Calculated properties

## bixbyite In₂O₃ in Ia3̄, N incorporated on the O sublattice complexed with Ge incorporated on the In sublattice (N_O–Ge_In), charge +1, spin 1/2, on the In site with 6 O at a mean 2.18 Å, about C1 symmetry, nucleus: O with 4 In at 2.14 to 2.23 Å, 2.85 Å from the atom with the most spin
DD-PBE0 on HSE06 geometries results
remark: this charge is never the stable one
isotropic ¹⁷O hyperfine coupling a: -10.1 MHz
axial ¹⁷O hyperfine coupling b (A∥ = a + 2b): -6.81 MHz
quadrupole coupling eQVzz/h of ¹⁷O: 1.13 MHz
net spin on the atom (in its Voronoi cell): 0.037 electrons

## gaseous CHF2CHF, name: 1,2,2-trifluoroethyl radical
ωB97X-D3(BJ) results
lowest Hirshfeld spin population on one CH group: 0.08
highest Hirshfeld spin population on one CH group: 0.73

## thermal ALD of Al₃Ta on Al-terminated Al₃Ta(110) using TaI₅, Al(CH₃)₂Cl and H₂ in sequence, doses: 10 Pa for 2 s then 100 Pa for 10 s then 100 Pa for 10 s, with 5 s purges
a mean-field microkinetic model on r2SCAN+rVV10//rev-vdW-DF2 (worse than guessing on published processes) results
remark: this model missed its lab check; growth from the precursor alone may be false; saturation is unsure, as dense layers rebuild the surface; growth, with solid C favoured; the co-reactant alone keeps depositing its own metal
net Al growth per cycle (300 °C): 1.5 atoms/nm²
net Ta growth per cycle (300 °C): 0.51 atoms/nm²

## 4H-SiC, interstitial N complexed with P incorporated on the Si sublattice (Nᵢ–P_Si), 4H polytype, charge +1, spin 1/2, on the quasi-cubic site of Si, about C1 symmetry, nucleus: C with 1 P at 1.79 Å and 3 Si at 1.88 to 1.95 Å, 2.7 Å from the atom with the most spin
PBEsol on HSE06 geometries results
isotropic ¹³C hyperfine coupling a: 18.8 MHz
axial ¹³C hyperfine coupling b (A∥ = a + 2b): 3.46 MHz
net spin on the atom (in its Voronoi cell): 0.033 electrons

## peroxide defect formed by hole self-trapping (charge state +2) in amorphous In-Ga-Zn-O (In:Ga:Zn = 2:1:1), within a few Å of a VBM O site, initial bond lengths: O–Zn 1.90 Å, O–Ga 1.97 Å, O–In 2.05 Å
HSE06 (relaxed in HSE06) results
remark: a learned potential made the glass; not checked against measurements, and a related check on crystals missed; one site in one model
effective correlation energy U: -0.51 eV

## the gas-phase dissociative electron attachment e⁻ + BMe2(OH2) → BMe(OH2) + CH3⁻
PBE0-D3(BJ)//ωB97X-D3(BJ) results
remark: not checked against measurements; a ligand is only loosely held, with no true bond
thermochemical threshold energy at 0 K: 3.52 eV

## alpha-Si₃N₄ in P31c, interstitial Pd (Pdᵢ)
r2SCAN with HSE06 band edges results
remark: a lower state may be missing; less sure for a partly filled d or f shell; the host's gap may be too narrow
transition level above valence band (+2/+1): 0.53 eV
transition level below conduction band (+2/+1): 5.60 eV
transition level above valence band (+1/0): 2.17 eV
transition level below conduction band (+1/0): 3.97 eV
transition level above valence band (0/-2): 5.35 eV
transition level below conduction band (0/-2): 0.78 eV

## Cu (111), bare, reaction RuO4 → RuO4* (between the inhibitors) at a full inhibitor layer of butanoic acid (bound by nPrCOOH → C4H7O2* + ½ H2; 6.1 per nm²), 1.48 nm² surface unit cell, gas-phase pressure of 10 Pa
transition-state theory on rev-vdW-DF2//r2SCAN+rVV10 results
remark: not checked against measurements; from a constrained structure, not a true saddle; the adsorbed precursor is ionized, so this holds only at about one per cell; the inhibitors move aside, over an unknown barrier; the top may be a constrained point on the way into the layer; with estimated vibrations
log10 of the net rate per site in s⁻¹, ignoring competing reactions (150 °C): -16.4
log10 of the net rate per site in s⁻¹, ignoring competing reactions (250 °C): -13.1
log10 of the net rate per site in s⁻¹, ignoring competing reactions (350 °C): -10.9

## t-ZrO₂ (101) slab in vacuum (P42/nmc, 5 cation layers), NH₃ adsorbed on both surfaces at 1 per 45 Å² each, indexed to lattice parameters 3.6, 3.6 and 5.2 Å
r2SCAN+rVV10 results
remark: not checked against measurements; sensitive to the arrangement of H; the k-mesh can miss a band edge
electron affinity (from the bulk band edge, mean of both faces): 1.56 eV

## an interstitial O2 molecule in amorphous In-Ga oxide (In:Ga = 1:1), at a site beside a void where it rests at charge 0 as a triplet O2 molecule, with O bonded to no metal, and O bonded to no metal
DD-PBE0 results
remark: a learned potential made the glass; not checked against measurements, and a related check on crystals missed; one site in one model; includes a lasting rearrangement of the glass
transition level below conduction band (0/-2): 1.07 eV
transition level below conduction band (-1/-2): 1.44 eV

## F⁺ + Au + 2e⁻ channel in the electron ionization of gas-phase AuF
r2SCAN-D4//ωB97X-D3(BJ) results
remark: not checked against measurements
thermochemical threshold energy at 0 K: 20.68 eV

## beta-Ga₂O₃, Ca incorporated on the Ga sublattice (Ca_Ga), octahedral Ga position, defect charge -1, N_defect = 1 x 10^20 cm^-3, carrier scattering of phonons omitted
HSE06 (partly with r2SCAN force constants) + T-matrix and Boltzmann transport results
remark: the same calculation in r2SCAN missed its lab check on dopants that give free carriers
mean phonon-defect scattering rate from the mass change alone (1.5 THz): 0.072 ns⁻¹
mean phonon-defect scattering rate from the mass change alone (2 THz): 0.26 ns⁻¹
mean phonon-defect scattering rate from the mass change alone (3 THz): 1.2 ns⁻¹
mean phonon-defect scattering rate from the mass change alone (4 THz): 8.1 ns⁻¹
mean phonon-defect scattering rate from the mass change alone (6 THz): 24 ns⁻¹

## w-AlN, Al self-interstitial (Alᵢ), charge -1, atom: N with 4 Al at 1.82 to 1.87 Å, 3.4 Å from the defect
PBEsol ΔSCF on r2SCAN geometries results
remark: such values missed their lab check
core-level N 1s binding-energy shift (relative to the perfect crystal): -0.97 eV

## antiparallel bilayer HfSe₂ sliding from AbC AcB to AbC BaC stacking, under +4% biaxial strain, stacking listed bottom to top, anions in uppercase
LDA results
remark: not checked against measurements
lattice constant (fixed at the lone layer's with this strain): 3.821 Å
change in the electrostatic potential step (vacuum above minus below): -126.7 mV
switchable 2D polarization (half the magnitude of the change in the vertical dipole per area): 0.561 pC/m
sliding barrier: 12.89 meV per unit cell
sliding barrier per area: 1.019 meV/Å²
peak interlayer shear stress: 235 MPa

## Ta substituting for Li at a (112̄0)-oriented 180° domain wall in R3c LiNbO₃, Y-wall, charge state +4, defect site (0.25, 0.25, 0.25) in rhombohedral coordinates of the non-polar reference structure, 82 Å² wall area per defect
HSE06 on r2SCAN+rVV10 geometries results
remark: not checked against measurements; a deeper place may be missing; uncorrected for its images' field, which can attract the wall
binding energy to the wall (positive if they attract): 0.074 eV

## otherwise H-covered Si(001)-2×1, reaction Si3H8(g) → SiH(SiH3)2* + H* (dissociative adsorption) at neighbouring atoms of two dimers in one row (bare Si and bare Si), 2.36 nm² cell
r2SCAN+rVV10 results
remark: the saddle may be that of another motion
zero-point correction to the activation barrier (from the adsorbed state): -0.03 eV
zero-point correction to the transition-state energy (relative to the separated reactants): -0.02 eV